## NH3 on O/Ir(111) at an O precoverage of 7.8 atoms/nm², 1.03 nm² cell
RPBE//rev-vdW-DF2 results
remark: the same calculation in rev-vdW-DF2 missed its lab check on clean surfaces
adsorption energy E_ads (negative = bound): -0.59 eV
weakening of adsorption relative to the clean surface (positive if weaker): 0.15 eV